With MACE-MPA-0 (machine-learned potential), we obtain for Y₂Ni₃PCl (R3m) (+2% [0001] uniaxial strain) (remark: doubtful: it relaxed to a cell whose proportions differ from the given one's by over 8%) an E_strained − E_unstrained of 0.559 meV atom⁻¹ and an applied uniaxial stress (σ > 0 for tension) of 0.436 GPa. Calculations on CdHgZn3Te5 (Cm) (+3% uniaxial strain along [001], other dimensions held) with PBE+D4 yield a computed band gap Eg of 0.4 eV. When ScB12 (Fm-3m) is measured, a = 7.422 Å (UB12 type, X-ray powder diffraction) and the density is 2.836 g/cm³ (cubic, X-ray density). Calculations on cubic scandium dodecaboride with PBEsol yield a lattice parameter a of 7.370 Å, a density of 2.899 g cm⁻³, a mean NN distance of 1.765 Å, a shortest center-to-vertex distance in the B coordination polyhedron of 1.684 Å and a longest B–X distance (X = first-shell neighbor) of 1.764 Å. With r2SCAN, we obtain for Pb₂MnNiO₅ (Ima2) a computed Eg sampled on the k-grid (possibly larger than the full-zone gap, set to 0 when less than 0.1 eV) of 0.00 eV. Calculations on HfSnSiGeO₈ (I-4m2) with LDA yield an average volume per atom of 11 Å^3/atom. With r2SCAN+rVV10, we obtain for Si₅C₃Ge₂ (I-4m2) an average DOS within approximately ±0.2 eV of the Fermi level of 0.170 states/eV per atom. With PBE, we obtain for CuO (P42/mmc) (at 8 GPa) an average DOS within approximately ±0.2 eV of the Fermi level of 0.569 states/eV per atom and an average vF of 2.902 10⁵ m/s. Calculations on Mg3ZnO4 (P4/mmm) (at 2.5 GPa) with HSE06 yield a computed minimum direct band gap of 5.450 eV. Calculations on AuCuNiSn (F-43m) with PET-OMat-S (machine-learned potential) (remark: without LO-TO splitting) yield a highest phonon wavenumber at q = 0 (without LO–TO splitting) of 159 cm⁻¹. Calculations on Li₂Fe₃B (P4₃32) with PBE yield a ΔHf of 0.1 eV atom⁻¹. Calculations on CoPbH₃ (Cmcm) ((010) plane strained biaxially by +2.4%, remaining dimensions unchanged) with rVV10 (remark: doubtful) yield a shortest center-to-vertex distance in the H coordination polyhedron of 0.900 Å. As measured, ZnO (zincite, P63mc) has a density of 5.675 g/cm³ (298 K, theoretical, from X-ray diffraction). Calculations on zinc oxide (Cmc2₁) with PBE yield a density of 5.443 g cm⁻³, a mean NN distance of 2.003 Å, a lattice parameter a of 3.288 Å and an average Zn-site bond length (4 nearest neighbors) of 2.005 Å. Calculations on Zr₃CN (R3c) (under biaxial strain of -1% in the (10-10) plane) with PET-OMAD-S (machine-learned potential) yield an average volume per atom of 14 Å^3/atom. With PBEsol, we obtain for ZrSi7C8 (Pm) a hole effective mass (harmonic mean over directions) of 1.072 m_e, a G_Hill of 118.1 GPa, a Young's modulus E in the Hill approximation of 297.1 GPa, a νH of 0.258 and a longitudinal wave speed cL in a polycrystal of 10.00 km s⁻¹. With PET-MAD-S 1.6+D3(BJ) (machine-learned potential), we obtain for rhombohedral GaLaO₃ (R-3c) (under biaxial strain of +2.4% in the (0001) plane) a min. optical phonon freq. at Γ (imag. as negative) of 73.79 cm⁻¹. Calculations on Cd₂InN (Cmcm) with PBE yield a lattice parameter a of 3.547 Å, a unit-cell parameter b of 21.55 Å, a lattice parameter c of 4.355 Å, a density of 7.057 g cm⁻³ and a mean NN distance of 2.474 Å.